Calculations on one adsorbed Ta atom on an Al(100) substrate with r2SCAN+rVV10 (remark: a lower site may have been missed; the adatom is metastable, as it's lower once it enters or rearranges the surface) yield a d(ad–Al), shortest, most stable site of 2.58 Å, a perpendicular height over the clean surface's highest atom, in the most favorable site of 1.23 Å and a Hirshfeld spin moment (absolute value) of the adsorbed atom at its global-minimum adsorption site of 0.62 μ_B.